First-principles data

Task: estimate the PBE0@PBE result for tetragonal CaAg2GeO4 (I-42m, no. 121) (+2.4% strain along [100], no Poisson relaxation).
Answer: computed minimum direct band gap 2.674 eV